| formula | symmetry | theory | result |
|---|---|---|---|
| CrNa3O4 | P21, #4 | r2SCAN+U | hole effective mass along the b axis 4.8 mₑ; hole mass m_h at 4 degrees from [101] 11 mₑ |
| PSe | C2/m, #12 | r2SCAN+rVV10 | hole mass m_h at 25 degrees from [10−1] 0.50 mₑ; hole effective mass along the b axis 0.73 mₑ; hole mass m_h at 13 degrees from [101] 1.4 mₑ |